reaction Pt(CH3)2(CO)2* → Pt(CH3)(CO)2* + CH3* on Si-terminated PtSi(011) (axes b < a < c) precovered with 5.7 Cl per nm², in-plane cell area 1.58 nm² by RPBE//rev-vdW-DF2 (remark: it binds differently on the clean surface) → energy of the transition state less that on the clean surface, both relative to the gas 3.28 eV
aqueous-phase B–O bond breaking in the BF2-OSi(OH)3 borosilicate-glass cluster model by HF and HCl, reactants plus 3 explicit H2O, preformed etchant complex conc. 1 M, associative mechanism, alt. to lowest path found by ωB97M-V/SMD//B3LYP-D4 (remark: this method missed its lab check; rough, as a constrained structure stands in for a saddle) → Gibbs energy barrier at 25 °C (largest rise from the reactants or any minimum reached first) 70.6 kJ/mol
missing O atom with 2 H atoms added, near the boundary of amorphous Al2O3 on amorphous SiO2, 1.7 Å into the a-SiO2 from interface 1 by HSE06 (remark: one site in one model; the passivant doesn't stay bonded at the defect; includes a wider rearrangement of the stack; an unsure charge correction; not checked against measurements) → binding energy (positive if bound) relative to 2 separate atoms of interstitial H 4.3 Å into the amorphous SiO2 (Fermi level at the VBM of amorphous Al2O3) -0.66 eV
gas-phase formation of TaH3Br2 and HBr from TaH2Br3 and H2 by protonolysis by PW6B95-D3(BJ)//ωB97X-D3(BJ) (remark: the same calculation in ωB97M-V missed its lab check on transition metals' reaction enthalpies) → reaction enthalpy at 298 K 150.5 kJ/mol
*SiHF2 → *SiHF + *F over Rh(100) by harmonic transition-state theory on optB88-vdW//rev-vdW-DF2 (remark: the same calculation in rev-vdW-DF2 missed its lab check on barriers; only an estimate, as no saddle converged; a reactant or product has no intact minimum; further bonds break past the saddle) → log10 of the forward rate constant in s⁻¹ (200 °C) 10.0, log10 of the forward rate constant in s⁻¹ (300 °C) 10.4, log10 of the forward rate constant in s⁻¹ (400 °C) 10.6
aminated monoclinic HfO2(001), with 3.8 bridging NH2 and 3.8 bridging OH per nm², O atom (bonded to C, and to Hf of the surface; accepting an H bond from O) of intact adsorbed acetylacetone (enol), coverage 0.95 per nm² by PBEsol ΔSCF on r²SCAN+rVV10 geometries (remark: its lab check passed, but had no case like this; the surface is metastable, as it has a lower form; at best metastable, as a reacted form is lower) → core-level O 1s binding energy (from the vacuum level of the adsorbate-free surface, calibrated to one measured line) 536.87 eV, core-level O 1s binding-energy shift (relative to the substrate's own line) 2.06 eV
reaction Mo(PF3)6(g) + 12 (CH3)3CNH2(g) → Mo(s) + 12 CH3C(CH2)CH3(g) + 6 N2(g) + 6 PH3(g) + 18 HF(g) by r²SCAN+rVV10//rev-vdW-DF2 (remark: this method missed its lab check, putting depositions too far uphill) → reaction free energy with each gas at 1 bar (400 °C) -0.20 eV
amorphous phase of In-Ga-Zn-O with 3:2:1 cation stoichiometry, In atom (bonded to 6 O; 2.94 Å from the defect) at interstitial H (charge -1; as H on metal; nearest metals Ga at 1.7 Å, Zn at 1.7 Å, Ga at 2.4 Å, In at 2.9 Å and In at 2.9 Å) by LAK on r²SCAN geometries (remark: such values missed their lab check, which had only other elements; a learned potential made the glass; usually not the lowest form at this charge) → quadrupole coupling C_Q of ¹¹⁵In 187 MHz